Computed values

* ZrAgAl [I4mm]: PET-OMAD-S (machine-learned potential) bulk elastic modulus 107 GPa
* intermetallic TiCoAl2 [R3m, No. 160]: MACE-MPA-0 (machine-learned potential) V/N 14.4 Å³ per atom